Computed values

Crystal	System	Functional	Remark	Ionization energy without geometry relaxation [eV]	Adiabatic ionization energy [eV]	Adiabatic electron affinity (AEA) with the anion as a loose complex of fragments [eV]	VDE of the anion (dissociated into weakly bound fragments) [eV]
gaseous AlBr3(SMe2)	name: tribromo(dimethyl sulfide)aluminium	r2SCAN-D4//ωB97X-D3(BJ)	not checked against measurements	9.30	9.18	1.33	4.54
gaseous As(OH)3	name: trihydroxyarsine	r2SCAN-D4//ωB97X-D3(BJ)	not checked against measurements	10.36	9.56	0.48	1.55